| Crystal | Symmetry | Functional | ΔHf [eV/atom] |
|---|---|---|---|
| RaS2 | C2/c | DFT-HSE06 | -1.50 |
| CuSbSn | No. 129 | DFT-r2SCAN | 0.15 |